Calculated properties

Al$_5$N$_4$As [Imm2, no. 44] was studied in r2SCAN+rVV10, where its density of states within about 0.2 eV of the Fermi level equals 0.089 states/eV per atom. Sc$_2$Rh$_6$B [Fm$\bar{3}$m, no. 225] was studied in r2SCAN+D3(BJ), where its density of states within about 0.2 eV of the Fermi level equals 0.585 states/eV per atom.